Simulation summary

formula & space group & theory & result \\
\hline
Mn2Co4GaAl & P4/mmm, tetragonal & r2SCAN & total magnetic moment per atom 1.07 μB per atom \\
ErPtAl & Pnma & r2SCAN & average Bader charge of Er 1.62 e; average Bader charge of Pt -3.17 e; average Bader charge of Al 1.55 e \\
ErFe4Ge2 & Pnnm, orthorhombic & r2SCAN & maximum ρλ over the transport axes 22.5 ×10⁻¹⁶ Ω m²; transport spin polarisation 44 % \\
Pd7Zn & Fm-3m, cubic & r2SCAN & slope of ln(magnetic moment) vs. ln(volume) 10.5; bulk modulus 178 GPa \\
Y2InSn3 & Cmmm, orthorhombic & r2SCAN & occupation n_5s per Sn atom 1.4; mean energy of the filled tin 5s states measured from the Fermi level -7.28 eV; occupation n_5p per Sn atom 2.7; mean energy of the filled tin 5p states measured from the Fermi level -2.67 eV \\
Bi3MnS6 & P21/m, monoclinic & r2SCAN & occupied S 3p band centre relative to the VBM -2.49 eV \\
WPd7Pt4 & P-1, triclinic & r2SCAN & average QTAIM atomic volume of W 13.2 Å³; average QTAIM atomic volume of Pd 14.4 Å³; average QTAIM atomic volume of Pt 16.5 Å³ \\
Ti2AgN & Pmmn, orthorhombic & r2SCAN & real dielectric function ε1(633 nm) -2.6; ε2 at 633 nm 19 \\
LiAgNpCl6 & P-31c, trigonal & r2SCAN+rVV10 & computed Eg (direct) 1.60 eV; computed band gap including spin-orbit coupling 1.46 eV \\
maricite NaCoPO4 & - & r2SCAN+U & energy above the ground-state hull 0.0 meV/atom; volumetric mass density 3.90 g/cm^3 \\
V6PdSn & Pm-3, cubic & r2SCAN & ωp 1.79 eV; rms Fermi velocity ⟨v_F²⟩^(1/2) 1.23 ×10⁵ m/s; ρ0λ product 20.6 ×10⁻¹⁶ Ω m² \\
Pd2HfGa & P63/mmc, hexagonal & r2SCAN & ε2 at 3 eV excluding the intraband (Drude) term 21; ε2 at 5 eV excluding the intraband (Drude) term 9.7 \\